ZrBi (#198); r2SCAN; K_0 97 GPa
HfZrCo2Zn (#44); r2SCAN; K_0 148 GPa
YFe2Si2 (#139); r2SCAN; K_0 130 GPa
RuAgZn2 (P4/mmm); r2SCAN; K_0 160 GPa